First-principles data

GGA-PBEsol gives the band of the symmetric Hf-O stretch of O bonded to two Hf (mixed with the skeletal bend at Hf bonded to three Cl and two O; one mode per cell) at the reacting site after the step Hf-O-H* + HfCl4 → Hf-O-HfCl3* + HCl (earlier: HfCl4 binds at O-H and loses Cl as HCl, then H2O replaces the grafted group's Cl with OH, releasing HCl (three times)) on SiO2(101) (α-cristobalite, 4.9 single silanols/nm²) (lateral cell size 1.6 nm²) (remark: such values missed their lab check in r2SCAN+rVV10; the product may have lower forms; less sure, as it couples to atoms that were held) a harmonic wavenumber of 617 cm-1.